When the reaction Si-O + H2S → Si-SH + H-O of one molecule with one Si-O bond in amorphous Si42C10O64 cell representing H-free SiOC with 9 at.% C (one typical bond, r = 1.63 Å, θ(Si–O–Si) = 134°, nearest neighbors of attacked Si: 4 O, of leaving O: 2 Si) is calculated with r2SCAN+rVV10 (remark: this method missed its lab check on reaction energies; the glass is a bond-switching model), the free energy of reaction (each gas at 1 bar, 25 °C) is 2.17 eV, the free energy of reaction (each gas at 1 bar, 400 °C) is 2.79 eV and the free energy of reaction (each gas at 1 bar, 900 °C) is 3.58 eV. We ran r2SCAN+rVV10 on the reaction La-O + CH3OH → La-OCH3 + H-O of one molecule with one La-O bond in non-crystalline LaAlO3 (one representative site: d(La–O) = 2.68 Å, attacked La neighbors 6 O, leaving O neighbors 1 Al + 3 La, ∠La–O–X = 92°, 100°, 141° from this bond) (remark: this method missed its lab check on reaction energies; a learned potential made the glass; other bonds change too; the search is unsure in glasses with a metal; the attacked bond doesn't fully break) and found that its free energy of reaction (each gas at 1 bar, 25 °C) is 2.25 eV, its free energy of reaction (each gas at 1 bar, 400 °C) is 3.04 eV and its free energy of reaction (each gas at 1 bar, 900 °C) is 4.04 eV.